DFT results

LaAuPb (P6$_{3}$mc, hexagonal) / r2SCAN meta-GGA / ΔE$_{f}$: -0.84 eV atom⁻¹
HfPtO$_{4}$ (I4$_{1}$md, tetragonal) / DFT (PBEsol) (remark: without LO-TO splitting) / highest Γ-point phonon frequency: 768 1/cm
Ca$_{2}$ThS$_{4}$ (Cmmm, orthorhombic) / HSE06+BSE / BSE refractive index at 589 nm: 2.436
Sc$_{2}$GaAl (Pmma, orthorhombic) / AM05 (remark: doubtful: it includes the strain energy of another functional's geometry) / ΔE$_{f}$: -0.54 eV atom⁻¹
PbCd$_{3}$Se$_{2}$Te$_{2}$ (Amm2, orthorhombic) / GW (G0W0 from HSE06) / calculated minimum direct band gap: 2.213 eV
cubic LiTl2AlCl6 (Fm-3m) / HSE03 / calculated E$_{g}$: 5.07 eV
NbCoNiAl (F-43m, cubic), uniaxially strained by +2% along [111] / DFT (PBEsol) / cell volume per atom: 12.9 Å³ per atom
Ge$_{2}$In$_{2}$STe$_{4}$ (P-3m1, trigonal), lattice parameters set to Sn$_{2}$In$_{2}$STe$_{4}$ values / HSE06 hybrid DFT / calculated minimum direct band gap: 0.669 eV
sulfur (P3$_{2}$21, trigonal) / HSE06+D3 / calculated minimum direct band gap: 3.632 eV
HBr phase III (Cmc21), at 1 GPa / rVV10 (remark: without LO-TO splitting) / highest Γ-point phonon frequency: 2148 1/cm
CsRbK$_{4}$Te$_{2}$H$_{2}$ (I4/mmm, tetragonal), uniaxially strained by -1.5% along [110] / HSE06 hybrid DFT / calculated E$_{g}$: 3.18 eV
Zr$_{2}$HfS$_{2}$Se$_{4}$ (P3m1, trigonal), lattice parameters set to Zr$_{2}$PtS$_{2}$Se$_{4}$ values / r2SCAN+rVV10 / calculated E$_{g}$: 0.53 eV
Zr$_{3}$PtGa$_{5}$ (P-62m, hexagonal) / DFT (PBEsol) / B$_{0}$: 139 GPa
Cd$_{6}$Be$_{2}$Se$_{5}$Te$_{3}$ (P3m1, trigonal) / r2SCAN meta-GGA / ΔE$_{f}$: -0.61 eV atom⁻¹
TaV$_{3}$C$_{4}$ (Pm-3m, cubic) / PBEsol+DMFT / calculated E$_{g}$: 0.00 eV
YSc$_{2}$GaN$_{4}$ (Cmmm, orthorhombic), (001) biaxial strain, ε = -0.8% / PBEsol on HSE06 bands with spin–orbit coupling / directionally averaged electron mobility at room temperature: 462.3 cm² V⁻¹ s⁻¹ / electron mobility (strain-plane average, 300 K): 393.5 cm² V⁻¹ s⁻¹ / electron drift mobility at room temperature, perpendicular to the strain plane: 599.8 cm² V⁻¹ s⁻¹ / μ$_{p}$ at room temperature (isotropic average): 218.8 cm² V⁻¹ s⁻¹ / mean in-plane hole mobility at room temperature (plane of strain): 253.5 cm² V⁻¹ s⁻¹ / 300 K hole mobility in the direction normal to the strained plane: 149.3 cm² V⁻¹ s⁻¹